{"compound": "RuZrSr2O6", "space_group": "I4/m", "method": "DFT (PBEsol)", "enthalpy of formation [eV per atom]": -2.64}
{"compound": "Na4ZnP2", "space_group": "R-3m", "method": "r2SCAN+rVV10", "remark": "doubtful: it includes the strain energy of another functional's geometry", "enthalpy of formation [eV per atom]": -0.49}
{"compound": "Cr2FePt9", "space_group": "P4/mmm", "method": "DFT (r2SCAN)", "enthalpy of formation [eV per atom]": -0.32}
{"compound": "Mo3TaS5Te3", "space_group": "Pm", "method": "MACE-MPA-0 (machine-learned potential)", "remark": "doubtful: it includes the strain energy of another functional's geometry", "enthalpy of formation [eV per atom]": -0.65}
{"compound": "IrBa3O5", "space_group": "Immm", "method": "MS-PBEl", "remark": "doubtful: it includes the strain energy of another functional's geometry", "enthalpy of formation [eV per atom]": -1.98}
{"compound": "K3CsCl8F4", "space_group": "I4/mmm", "method": "hybrid DFT (HSE06)", "enthalpy of formation [eV per atom]": -1.40}
{"compound": "BaSrCu3O5", "space_group": "C2/m", "system": "C2/m order with 80% unlike pairs", "method": "DFT (LDA)", "remark": "doubtful: it includes the strain energy of another functional's geometry", "enthalpy of formation [eV per atom]": -1.77}
{"compound": "LiHSe (lithium hydroselenide)", "space_group": "Pmc21", "method": "DFT (PBEsol)", "enthalpy of formation [eV per atom]": -0.64}
{"compound": "ZnCuPdSr", "space_group": "R3m", "method": "vdW-DF3-opt1", "enthalpy of formation [eV per atom]": -0.40}
{"compound": "Al6GaNSb6", "space_group": "Cm", "method": "MACE-MPA-0 (machine-learned potential)", "enthalpy of formation [eV per atom]": -0.17}
{"compound": "Ti2WS2Se2Te2", "space_group": "P3m1", "method": "rVV10", "enthalpy of formation [eV per atom]": -0.70}
{"compound": "Cr2ScGe2", "space_group": "I4/mmm", "method": "rMS-RPBEl", "enthalpy of formation [eV per atom]": -0.36}
{"compound": "GaB2P2Sb", "space_group": "P3m1", "method": "PET-OMAD-S (machine-learned potential)", "enthalpy of formation [eV per atom]": 0.02}
{"compound": "Pb2HfPd9", "space_group": "P-3m1", "method": "DFT (PBEsol)", "enthalpy of formation [eV per atom]": -0.49}
{"compound": "Y2PdMn3Ga4", "space_group": "P-4m2", "method": "r2SCAN+rVV10", "enthalpy of formation [eV per atom]": -0.49}
{"compound": "Y4GeAsSe2", "space_group": "P2/m", "method": "DFT (PBEsol)", "enthalpy of formation [eV per atom]": -1.64}
{"compound": "PbIn2", "space_group": "Fm-3m", "method": "DFT (PBEsol)", "enthalpy of formation [eV per atom]": 0.15}
{"compound": "PdLa4O8", "space_group": "Cmmm", "method": "DFT (r2SCAN)", "enthalpy of formation [eV per atom]": -2.97}
{"compound": "FePb2H6", "space_group": "Fm-3m", "method": "DFT (r2SCAN)", "enthalpy of formation [eV per atom]": 0.21}
{"compound": "Cd2Ge2As3P", "space_group": "C2", "method": "hybrid DFT (HSE06)", "remark": "doubtful: it includes the strain energy of another functional's geometry", "enthalpy of formation [eV per atom]": -0.15}
{"compound": "MoTa3Si2", "space_group": "Fmm2", "method": "DFT (r2SCAN)", "enthalpy of formation [eV per atom]": -0.52}
{"compound": "Sn3Sb", "space_group": "I-42d", "method": "rVV10", "remark": "doubtful: it includes the strain energy of another functional's geometry", "enthalpy of formation [eV per atom]": 0.05}
{"compound": "InAu6Sr2", "space_group": "Fm-3m", "method": "hybrid DFT (HSE06)", "remark": "doubtful: it includes the strain energy of another functional's geometry", "enthalpy of formation [eV per atom]": -0.50}
{"compound": "BiInKH", "space_group": "P3m1", "method": "DFT (r2SCAN)", "remark": "doubtful: it includes the strain energy of another functional's geometry", "enthalpy of formation [eV per atom]": -0.33}